Calculated properties

formula	space group	method	calculated energy gap [eV]
Nb5V2	R-3m	hybrid DFT (HSE06)	0.00